## InGeP (space group R3m)
PET-OMat-S (machine-learned potential) results
polycrystalline shear modulus in the Voigt-Reuss-Hill approximation: 17.70 GPa
Hill-averaged Young's modulus: 44.96 GPa
elastic stiffness constant C$_{11}$: 76.40 GPa
elastic stiffness constant C$_{12}$: 21.87 GPa
elastic stiffness constant C$_{13}$: 14.73 GPa
elastic stiffness constant C$_{33}$: 47.56 GPa

## monoclinic HfZr$_{3}$S$_{3}$Se$_{5}$ (space group Cm)
PET-OMat-S+D3(BJ) (machine-learned potential) results
polycrystalline shear modulus in the Voigt-Reuss-Hill approximation: 27.62 GPa
Hill-averaged Young's modulus: 67.25 GPa
Poisson's ratio (Hill): 0.217

## Fe2AsBr (space group R3m)
MACE-MPA-0 (machine-learned potential) results
remark: not the ground state; doubtful: it relaxed to a cell whose proportions differ from the given one's by over 8%
polycrystalline shear modulus in the Voigt-Reuss-Hill approximation: 20.19 GPa
Hill-averaged Young's modulus: 52.89 GPa
elastic stiffness constant C$_{11}$: 55.44 GPa
elastic stiffness constant C$_{12}$: 20.07 GPa
elastic stiffness constant C$_{13}$: 44.48 GPa
elastic stiffness constant C$_{33}$: 169.5 GPa

## rhombohedral Y$_{2}$CoTiO$_{6}$ (space group R-3)
PET-OMat-S (machine-learned potential) results
polycrystalline shear modulus in the Voigt-Reuss-Hill approximation: 54.64 GPa
Hill-averaged Young's modulus: 142.0 GPa
elastic stiffness constant C$_{11}$: 248.5 GPa
elastic stiffness constant C$_{12}$: 134.4 GPa
elastic stiffness constant C$_{13}$: 56.32 GPa
elastic stiffness constant C$_{33}$: 145.6 GPa

## trigonal LaTiCu$_{2}$Ni$_{2}$ (space group P-3m1)
PET-OMat-S (machine-learned potential) results
polycrystalline shear modulus in the Voigt-Reuss-Hill approximation: 12.83 GPa
Hill-averaged Young's modulus: 36.80 GPa
elastic stiffness constant C$_{11}$: 145.4 GPa
elastic stiffness constant C$_{12}$: 131.5 GPa
elastic stiffness constant C$_{13}$: 55.34 GPa
elastic stiffness constant C$_{33}$: 110.9 GPa

## monoclinic ZnWSe$_{4}$ (space group Cc)
PET-OMAD-S (machine-learned potential) results
polycrystalline shear modulus in the Voigt-Reuss-Hill approximation: 15.29 GPa
Hill-averaged Young's modulus: 39.47 GPa
highest Gamma-point phonon wavenumber of the calculated cell: 292.6 cm⁻¹
relative energy vs. P2/c ordering: -16.65 meV atom⁻¹
Poisson's ratio (Hill): 0.290
isotropic aggregate V$_{P}$: 2.714 km s⁻¹

## triclinic C$_{9}$H$_{6}$FNO$_{3}$Se (space group P-1)
rVV10 results
polycrystalline shear modulus in the Voigt-Reuss-Hill approximation: 4.79 GPa
Hill-averaged Young's modulus: 13.03 GPa
Poisson's ratio (Hill): 0.360

## tetragonal Nb$_{5}$MoMn$_{4}$ (space group P4/mmm)
PET-OMat-S (machine-learned potential) results
polycrystalline shear modulus in the Voigt-Reuss-Hill approximation: 78.00 GPa
Hill-averaged Young's modulus: 207.9 GPa
elastic stiffness constant C$_{11}$: 369.0 GPa
elastic stiffness constant C$_{12}$: 125.0 GPa
elastic stiffness constant C$_{13}$: 126.7 GPa
elastic stiffness constant C$_{33}$: 368.9 GPa

## monoclinic ScHfZr$_{2}$N$_{4}$ (space group P2/m)
SevenNet-l3i5 (machine-learned potential) results
polycrystalline shear modulus in the Voigt-Reuss-Hill approximation: 130.1 GPa
Hill-averaged Young's modulus: 330.0 GPa
Poisson's ratio (Hill): 0.269
isotropic aggregate V$_{P}$: 7.149 km s⁻¹
aggregate shear-wave velocity V$_{S}$: 4.020 km s⁻¹
Debye characteristic temperature from elastic data: 583.1 K

## TiNbCo5Pt (space group Pmm2)
PET-OMat-S (machine-learned potential) results
polycrystalline shear modulus in the Voigt-Reuss-Hill approximation: 112.8 GPa
Hill-averaged Young's modulus: 282.9 GPa
Poisson's ratio (Hill): 0.254
isotropic aggregate V$_{P}$: 5.704 km s⁻¹
aggregate shear-wave velocity V$_{S}$: 3.276 km s⁻¹
Debye characteristic temperature from elastic data: 467.4 K

## orthorhombic La$_{6}$GePb$_{2}$ (space group Amm2)
SevenNet-0 (machine-learned potential) results
remark: doubtful
polycrystalline shear modulus in the Voigt-Reuss-Hill approximation: 6.20 GPa
Hill-averaged Young's modulus: 17.78 GPa
Poisson's ratio (Hill): 0.434
isotropic aggregate V$_{P}$: 2.711 km s⁻¹
aggregate shear-wave velocity V$_{S}$: 0.926 km s⁻¹
Debye characteristic temperature from elastic data: 97.07 K

## In3AlO6 (space group Cmc21)
MACE-MPA-0 (machine-learned potential) results
polycrystalline shear modulus in the Voigt-Reuss-Hill approximation: 56.60 GPa
Hill-averaged Young's modulus: 149.7 GPa
Poisson's ratio (Hill): 0.322
isotropic aggregate V$_{P}$: 5.919 km s⁻¹
aggregate shear-wave velocity V$_{S}$: 3.030 km s⁻¹
Debye characteristic temperature from elastic data: 434.4 K

## KAsSeTe (space group R3m)
PET-MAD-S 1.6 (machine-learned potential) results
polycrystalline shear modulus in the Voigt-Reuss-Hill approximation: 17.44 GPa
Hill-averaged Young's modulus: 44.87 GPa
elastic stiffness constant C$_{11}$: 60.61 GPa
elastic stiffness constant C$_{12}$: 24.65 GPa
elastic stiffness constant C$_{13}$: 21.66 GPa
elastic stiffness constant C$_{33}$: 58.08 GPa

## tetragonal AgAlPbO$_{4}$ (space group I-4)
MACE-MPA-0 (machine-learned potential) results
polycrystalline shear modulus in the Voigt-Reuss-Hill approximation: 13.33 GPa
Hill-averaged Young's modulus: 35.91 GPa
elastic stiffness constant C$_{11}$: 51.22 GPa
elastic stiffness constant C$_{12}$: 23.96 GPa
elastic stiffness constant C$_{13}$: 37.34 GPa
elastic stiffness constant C$_{33}$: 66.84 GPa

## monoclinic selenium (space group P2$_{1}$)
LDA results
remark: doubtful
polycrystalline shear modulus in the Voigt-Reuss-Hill approximation: 16.84 GPa
Hill-averaged Young's modulus: 39.75 GPa
Poisson's ratio (Hill): 0.180
orientationally averaged effective hole mass (harmonic average): 0.390 m_0
observed: Se (amorphous): shear modulus 3.69 GPa (derived from measured elastic constants), Young's modulus 10.3 GPa (293 K), Poisson's ratio 0.33; Se (trigonal, P3121): hole mass 1.4 m_e (density-of-states)

## SiS2 (space group P42/nmc), on the lattice of GeS2
MACE-MPA-0+D3(BJ) (machine-learned potential) results
remark: doubtful: a control may not isolate what it is meant to, or may not be quite as described
polycrystalline shear modulus in the Voigt-Reuss-Hill approximation: 14.49 GPa
Hill-averaged Young's modulus: 34.41 GPa
elastic stiffness constant C$_{11}$: 104.1 GPa
elastic stiffness constant C$_{12}$: -0.84 GPa
elastic stiffness constant C$_{13}$: 4.87 GPa
elastic stiffness constant C$_{44}$: 7.52 GPa